DFT results

1. bare Ta(110), surface Ta atom (bonded to 10 Ta, and to 2 F of the adsorbate; level with the adsorbate-free surface's top heavy atom) beside reacted ClF3 (split into Cl (on Ta) and 3 × F (on Ta)), coverage 0.81 per nm²: PBEsol ΔSCF on r²SCAN+rVV10 geometries (remark: its lab check passed, but had no case like this; other products may be lower) core-level Ta 4f7/2 binding energy (from the Fermi level, calibrated to one measured line) 22.38 eV, core-level Ta 4f7/2 binding-energy shift (relative to the substrate's own line) 0.82 eV
2. bare θ-TaN(0001), ending in Ta, surface Ta atom (bonded to H and 3 N, and to O and C of the adsorbate; level with the adsorbate-free surface's top heavy atom) beside reacted acetic acid (split into C2H3O (on Ta), O (on Ta) and H (on Ta)), coverage 1.12 × 10¹⁴ cm⁻²: RPBE ΔSCF on r²SCAN+rVV10 geometries (remark: its lab check passed, but had no case like this; the surface is metastable, as it has a lower form; its calibration, in a metal, may not carry over; other products may be lower) core-level Ta 4f7/2 binding energy (from the Fermi level, calibrated to one measured line) 22.99 eV
3. hydroxylated monoclinic ZrO2(001) surface (7.5 bridging OH/nm²), Ta atom (in C8H24N4Ta; bonded to 4 N, and to 2 O of the surface) of the adsorbed product of the step O-H* + Ta(NMe2)5 → O-Ta(NMe2)4* + HNMe2, coverage 0.93 × 10¹⁴ cm⁻²: PBEsol ΔSCF on r²SCAN+rVV10 geometries (remark: its lab check passed, but had no case like this; its calibration, in a metal, may not carry over; the product may have lower forms; less sure for a transition metal in a compound) core-level Ta 4f7/2 binding energy (from the vacuum level of the adsorbate-free surface, calibrated to one measured line) 29.58 eV
4. Si(100)-(2×1), with one NH2 and one H on each dimer, and every NH2 on the same side of the row, Ta atom (bonded to 5 Cl, and to N of the surface) of intact adsorbed TaCl5, coverage 0.85 per nm²: PBEsol ΔSCF on r²SCAN+rVV10 geometries (remark: its lab check passed, but had no case like this; its calibration, in a metal, may not carry over; less sure, as electrons probably drifted into a level that the hole pulls down; less sure for a transition metal in a compound) core-level Ta 4f7/2 binding energy (from the vacuum level of the adsorbate-free surface, calibrated to one measured line) 29.94 eV
5. clean (0001) face of Al2O3 in the alpha phase, Ta atom (bonded to 4 N, and to O of the surface) of intact adsorbed Ta(NtBu)(NEt2)3, coverage 0.73 × 10¹⁴ cm⁻²: r²SCAN ΔSCF on r²SCAN+rVV10 geometries (remark: its lab check passed, but had no case like this; partly dissociated, with a bond stretched by over 18%; its calibration, in a metal, may not carry over; less sure for a transition metal in a compound) core-level Ta 4f7/2 binding energy (from the vacuum level of the adsorbate-free surface, calibrated to one measured line) 30.04 eV